Simulation summary

Crystal  Symmetry  System  Theory  Remark  Result
La- and Nb-codoped o-HfO2 (Pca2₁), La at 3.12% and Nb at 3.12% of the cation sublattice  -  stress-free, one quasi-random Hf30LaNbO64 cell  HSE06  not checked against measurements  unit-cell parameter a 5.262 Å; b-axis lattice parameter 5.051 Å; c-axis lattice constant 5.079 Å
gas-phase reaction Cr(tfac)3 → Cr(tfac)2 + tfac  -  tfac: trifluoroacetylacetonato  PBE0-D3(BJ)  -  r(Cr-O), leaving ligand, reactant geometry 1.970 Å; Wiberg-Mayer bond order to the leaving group (total) 0.79; net charge on the dissociating ligand in the undissociated reactant from Bader analysis -0.66 e; electronic dissociation energy to unrelaxed fragments 482 kJ mol⁻¹
TiN(111) surface with a full O monolayer at bulk-continuation N sites, one in three O present as O-H  -  reaction O-H* + TiCl4 → O-TiCl3* + HCl, 0.93 nm² cell  r2SCAN+rVV10  not checked against measurements; a structure isn't fully relaxed  reaction energy with the products still adsorbed, referenced to the separated reactants -0.51 eV; reaction energy from the separated reactants to the separated products -0.28 eV; desorption energy E_des of the gas-phase product 0.23 eV
CH2CO* → CH2* + CO* on Mo(110)  -  -  rev-vdW-DF2  -  C–C distance at the transition state (breaking bond) 1.85 Å; rigid-slab imaginary frequency at the first-order saddle point, given as a positive number 323 cm⁻¹; net Bader charge of the adsorbate at the transition state -1.26 e; zero-point energy correction to the forward activation energy -0.08 eV
amorphous InGaZnO4 of low density (4.75 g/cm³)  -  O atom (bonded to 1 In and 2 Zn; 2.84 Å from the defect) at an O vacancy holding one H (charge -1; as H on metal; the missing O was bonded to 1 Ga and 2 Zn; nearest metals Ga at 1.8 Å, Zn at 2.3 Å, Zn at 2.7 Å, In at 3.1 Å and Ga at 3.8 Å)  HSE06 on r2SCAN geometries  such values missed their lab check; a learned potential made the glass; metals trap two of the electrons, and in HSE06 such forms are almost never as stable as charge +1  oxygen-17 quadrupolar coupling C_Q 5.56 MHz
CH3CH2CH2CH3 adsorbed on Al/Ir-terminated IrAl(110)  -  -  detailed balance with unit sticking on rev-vdW-DF2  this method missed its lab check on binding energies  lg(k_des/s⁻¹) at T = 200 °C 11.4; lg(k_des/s⁻¹) at T = 300 °C 12.1; lg(k_des/s⁻¹) at T = 400 °C 12.5
amorphous In-Ga-Zn oxide (In:Ga:Zn = 3:1:1)  -  Ga atom (bonded to 4 O; 3.75 Å from the defect) at interstitial H (charge +1; as a hydroxyl; nearest metals Zn at 2.4 Å, Zn at 2.4 Å, In at 2.6 Å, Zn at 2.8 Å and Zn at 2.9 Å)  LAK on r2SCAN geometries  such values missed their lab check; a learned potential made the glass  C_Q(⁷¹Ga) -24.1 MHz
polar tetragonal (P4mm) KNbO3(001) slab between the (001) faces of two short-circuited aluminum electrodes  -  16 cation planes thick, ending in NbO2 below and KO above, fcc Al strained to fit the film, abrupt single-domain model, polarized away from the top interface  PBEsol with a finer k-mesh on r2SCAN+rVV10 geometries  the same calculation in HSE06 missed its lab check; an electrode reconstructed; sensitive to the k-mesh; carriers spilled into the film in r2SCAN+rVV10, so barriers and fields reflect a pinned band edge, not the interface  E_C − E_F at the interface that the polarisation points away from 0.02 eV; electron Schottky barrier height with polarization pointing toward the interface -0.38 eV; φ_Bp at the interface where P points from the electrode into the film 1.52 eV; hole injection barrier at the electrode to which the polarization points 1.93 eV
AlHf  Cmcm  hop of a host Al atom into an adjacent Al vacancy, 4.27 Å jump with fractional vector 0, 0, 1  RPBE  not checked against measurements; another atom leaves its site on the way  migration barrier 4.81 eV
a-WO3 surface (4.1 OH nm⁻²) representing the native oxide of tungsten  -  reaction [C2H3O2]* + Hf(NMe2)4 → NMe2* + [C2H3O2]Hf(NMe2)3 (Hf(NMe2)4 = tetrakis(dimethylamido)hafnium) at a full inhibitor layer of acetic acid (bound by AcOH + OH* → C2H3O2* + H2O; 3.4 per nm²), 1.46 nm² cell  r2SCAN+rVV10  not checked against measurements; from a constrained structure, not a true saddle; may be too low, as electrons probably enter the slab's coarsely sampled conduction band; one patch of a glass that a learned potential made  saddle-point energy relative to the isolated reactants -0.02 eV; ΔE‡ (from the adsorbed state) 1.67 eV
MgO  -  Gd substitutional on Mg, charge +1, no free-carrier scattering, 1e20 defects/cm³  HSE06 (partly with r2SCAN force constants) + T-matrix and Boltzmann transport  the same calculation in r2SCAN missed its lab check on dopants that give free carriers; the defect's scattering is probably a little low  relative reduction in κ_ph (300 K) 34 %; added lattice thermal resistivity Δ(1/κ_L) at 300 K 9.4 m K/kW
bare W(110) surface  -  reaction [C5H7O2]* + MoOF4 → F* + [C5H7O2]MoOF3* at a full inhibitor layer of acetylacetone (enol) (bound by Hacac → C5H7O2* + ½ H2; 2.7 per nm²), 1.48 nm² cell, gas at 10 Pa  transition-state theory on r2SCAN+rVV10  not checked against measurements; an unconfirmed saddle; the adsorbed precursor is ionized, so this holds only at about one per cell; with estimated vibrations  log10 of the prefactor of the reaction from the adsorbed state in s⁻¹ at 400 °C 10.7; log10 of the first-order rate constant for reaction of the adsorbed species, in s⁻¹, at 400 °C 6.3
CO2/amorphous SiO2 adsorption system, dried surface with strained, exposed silicon and 1.4 free OH per nm²  -  coverage 0.69 per nm², intact  r2SCAN+rVV10  one small patch, and a learned potential made the glass; the surface is metastable, as it has a lower form; at best metastable, as a reacted form is lower in r2SCAN+rVV10  shortest O-H···O hydrogen bond length, from surface H to acceptor O 2.21 Å; largest C-O bond length change, adsorbed minus free molecule 0.004 Å
hydroxylated (0001) slab of hexagonal La2O3 bearing 10.0 OH per square nanometer of surface  -  reaction O-H* + O-Hf(C5H5)(NMe2)2* → (O)2Hf(C5H5)(NMe2)* + HNMe2 (later ligand exchange; following O-H* + HfCp(NMe2)3 → O-Hf(C5H5)(NMe2)2* + HNMe2; the grafted Hf is bonded to one O and one OH of the surface), 1.20 nm² cell  r2SCAN+rVV10  this method missed its lab check on barriers  barrier height 0.24 eV; reverse barrier from the adsorbed products 0.40 eV; overall activation energy, largest rise from any state to a later one, with desorption included 0.66 eV
dissociation of adsorbed NiHCl into adsorbed NiCl and H on Ni(111)  -  -  harmonic transition-state theory on r2SCAN+rVV10//rev-vdW-DF2  the same calculation in rev-vdW-DF2 missed its lab check on barriers  200 °C forward rate constant, log10(k/s⁻¹) 10.4; 300 °C forward rate constant, log10(k/s⁻¹) 10.9; 400 °C forward rate constant, log10(k/s⁻¹) 11.3; log10 of the backward rate constant in site⁻¹ s⁻¹ at 300 °C and unit coverages 12.6
O vacancy with 2 La occupying the place of 2 neighboring Hf in the interfacial region of amorphous HfO2 on amorphous In3GaZn2O8  -  0.1 Å into the amorphous HfO2 from interface 1  r2SCAN  one site in one model; a metastable level in HSE06; the same calculation in HSE06 missed its lab check  +2/+1 CTL referenced to the VBM of amorphous In3GaZn2O8 0.25 eV